Calculated properties

| Compound | Symmetry | experimental value | Method | Result |
|---|---|---|---|---|
| Bi$_{2}$Ge$_{2}$TeSe$_{2}$S$_{2}$ | P$\bar{3}$m1, trigonal | - | HSE06 with spin-orbit coupling | calculated bandgap energy 0.6 eV |
| KCr$_{3}$SiO$_{8}$ | Cm, monoclinic | - | DFT (PBEsol) | calculated density 4.39 g/cm3 |
| LuSc$_{2}$Ni$_{3}$Pb$_{3}$ | Amm2, orthorhombic | - | DFT (r2SCAN) | V/N 19 A^3/atom |
| osmium diboride | P6$_{3}$/mmc, hexagonal | OsB2 (Pmmn): bulk modulus = 365 GPa | DFT (r2SCAN) | bulk modulus B 339 GPa |
| PbAlSnBr$_{7}$ | P3, trigonal | - | optB86b-vdW | ΔH$_{f}$ -0.9 eV per atom |
| RhTeI | P63mc | - | vdW-DF-cx | net magnetization 0.0 μB/atom |
| Cs$_{2}$LiLaBi$_{2}$ | P$\bar{4}$m2, tetragonal | - | DFT (r2SCAN) | V/N 44 A^3/atom |
| Cs$_{3}$Fe$_{4}$S$_{6}$ | C2/m, monoclinic | - | DFT (r2SCAN) | largest local moment 3.38 μB; saturation magnetization 0.00 T; magnetic energy difference ΔE = E$_{other}$ − E$_{FM}$ (lowest-energy other order) -199 meV per magnetic atom |